## PtFe2CrTi4 [R3m]
SevenNet-0 (machine-learned potential) results
volume: 13.8 Å³ per atom

## Ni2ZnO4 spinel, +1.2% (111) biaxial strain
GGA-PBE results
computed band gap: 0.00 eV

## ordered In0.5Ga0.5P0.5As0.5 [Pm], -3% (100) biaxial strain
GGA-PBEsol results
computed smallest direct gap: 0.277 eV

## ScInO3 [C2/m]
GGA-PBEsol results
energy of formation: -2.54 eV per atom

## ordered CuIn0.5Ga0.5O2 [P2/m], -3% strain along [100], no Poisson relaxation
r2SCAN meta-GGA results
computed band gap: 1.16 eV

## MgZn4O5 [C2/m], +0.75% uniaxial strain along [001]
r²SCAN+D4 results
energy relative to the unstrained cell: 0.450 meV/atom
uniaxial stress, positive in tension: 2.022 GPa

## ordered W0.5Mo0.5O3, sheet, both in-plane lattice constants changed by +1.5%
GGA-PBE results
energy relative to the unstrained cell: 3.734 meV/atom
mean in-plane stress, positive in tension: 2.465 N/m

## Fe2OSe [P4/mmm]
rVV10 results
remark: not the ground state
density of states within about 0.2 eV of the Fermi level: 1.141 states/eV per atom
mean Fermi velocity: 2.640 10⁵ m/s
spin polarisation near the Fermi level: -51.93 %
shear modulus (Hill average): 43.07 GPa
Young's modulus (Hill average): 108.3 GPa
largest spin moment on one atom: 2.492 μB

## NiCrBa3O6 [R-3c]
PBE+U results
net moment: 0.00 μB per atom

## GeSc2Te4, sheet
SCAN results
ionization potential: 5.49 eV

## Co9NbTa2 [P-3m1]
rSCAN results
remark: doubtful: it includes the strain energy of another functional's geometry
energy of formation: -0.05 eV per atom

## Sn8CuAu [C222], +1% [100] uniaxial strain
GGA-PBEsol results
volume: 24.2 Å³ per atom